At the HSE06 (CP2K, on a learned potential's structure, auxiliary basis: admm-tz2p) level, the hop of one silicon atom along the Si³⁺–O–Si⁴⁺ bridge in SiO2/Si(110) interface model C at a strain of +3.2% (crossing no. 13, Si–O–Si angle of 136°) shows a final-state energy relative to the initial state of the hop of 0.03 eV.
According to HSE06 (CP2K, on a learned potential's structure), the a-SiO2 model B O hop at site 1 (path O-Si⁴⁺-O, Si-O-Si 117°/130°) has a final-state energy relative to the initial state of the hop of -0.07 eV.